Calculated properties

When SnSiC2 [P-4m2] is calculated with LDA, the mean electron mass is 0.30 electron masses.
We ran PBE on Sn2LaTaO6 [R-3] and found that its mean electron mass is 0.46 electron masses.
When TiAlAs [Fdd2] (+2.4% (001) biaxial strain) is calculated with optB88-vdW, the volume is 16.8 Å³ per atom.
As measured, ZnS (P63mc) has a band gap of 3.91 eV (2H, 2 K, gap at Gamma). When wurtzite ZnS [P63mc] is calculated with GLLB-SC, the calculated band gap is 3.55 eV.
We ran SevenNet-l3i5 (machine-learned potential) on MgMnTe2 [Cm] and found that its shear modulus (Hill average) is 13.12 GPa, its Young's modulus (Hill average) is 35.04 GPa, its Poisson's ratio (Hill average) is 0.335, its longitudinal speed of sound in a polycrystal is 3.576 km/s, its transverse speed of sound in a polycrystal is 1.780 km/s and its elastic Debye temperature is 184.4 K.
When CuAu-ordered InGaP2 [P-4m2] (-0.75% uniaxial strain along [110]) is calculated with PBEsol, the volume is 22.6 Å³ per atom.
We ran PBEsol on Bi2TaSbO8 [Cm] and found that its mean electron mass is 1.01 electron masses.
We ran PBE on TaNbP2 [P4/mmm] and found that its energy of formation is -0.54 eV per atom.